| Formula | Space group | Functional | Remark | E_mix (ref. YAl₂N₃ and YGa₂N₃, both Cmc21) [meV/atom] |
|---|---|---|---|---|
| triclinic Al₃GaN₆Y₂ | P1 | DFT (PBE) | doubtful: it includes the strain energy of another functional's geometry | 1.213 |